DFT results

crystal, case, theory, remark, result
HiPr-amd adsorbed on Co(0001), "HiPr-amd: N,N'-diisopropylacetamidine", rev-vdW-DF2, -, change in zero-point energy upon adsorption 0 eV; Bader charge on the adsorbate (net) -0.43 e; ΔΦ_ads at an area of 1.33 nm² per adsorbate -1.24 eV; highest harmonic vibrational frequency of the adsorbate 3291 1/cm
2-atom Ag cluster on α-cristobalite SiO2(101) with 4.9 F per 100 Å², "most stable cluster geometry obtained, surface reaction not included", r2SCAN+rVV10, this method missed its lab check, "−E_form per atom of the adsorbed cluster, relative to isolated adatoms (positive = stable) 0.89 eV; E_(N−1) + E_1 − E_N (adsorbed clusters and isolated adatom) 1.77 eV; excess energy per atom relative to the bulk metal 2.04 eV; E_b/n relative to isolated gas-phase atoms (positive = bound) 1.13 eV"
the gas-phase reaction B(OiPr)3 + H2O → B(OH)(OiPr)2 + iPrOH, -, ωB97M-V//PBE0-D3(BJ), not checked against measurements; the barrier from the reactants' complex may be much higher, "Δ‡H (one step, 298 K, from separated reactants) 89.1 kJ/mol; single-step activation free energy from separated reactants at 298 K and 1 bar 135 kJ/mol; single-step activation free energy from separated reactants at 500 K and 1 bar 166 kJ/mol; single-step activation free energy from separated reactants at 700 K and 1 bar 197 kJ/mol"
the gas-phase dissociative electron attachment e⁻ + CF3O → COF2⁻ + F, parent molecule: trifluoromethoxy radical, ωB97M-V//ωB97X-D3(BJ), not checked against measurements, thermodynamic energy threshold E_thr at 0 K 1.08 eV
wurtzite GaN containing 25 at.% lanthanum relative to total cations, "σ = 0, single SQS configuration, Ga36La12N48", r2SCAN+rVV10, not checked against measurements, thickness coupling coefficient kt² 2.7 %
"free-standing Al2O3(010) (θ parent phase, C2/m, thickness of 3 cation layers)", "Miller indices referred to a 11.8 × 2.9 × 5.6 Å cell, clean surface", r2SCAN+rVV10, "not checked against measurements; the film left that phase as it relaxed, and what it became depends on the search", "mean cation q_Bader (cation layer 1 from the surface, two-face average) 2.49 e; mean cation q_Bader (cation layer 2 from the surface, two-face average) 2.50 e"
gas-phase dissociative ionization e⁻ + MoO2Cl(OtBu) → MoO2Cl + OtBu⁺ (rearranged) + 2 e⁻, -, PBE0-D3(BJ)//ωB97X-D3(BJ), not checked against measurements, thermodynamic energy threshold E_thr at 0 K 10.18 eV
"AlMe3 adsorbed on AlN(10-10), with one F on each top Al and one H on each top N", molecularly adsorbed at 1.08 per nm², RPBE-D3//r2SCAN+rVV10, "not checked against measurements; counts from the monomer, though the vapour can be largely dimers", "adsorption energy, defined as E(adsorbate/surface) − E(surface) − E(free adsorbate) -0.73 eV"